GGA-PBEsol predicts that a neutral N-site vacancy ($\mathrm{V_{N}}$) in orthorhombic dihafnium nitride (space group Pnnm) (24-atom host supercell) has a density of states within about 0.4 eV of the Fermi level of 0.532 states/eV per atom.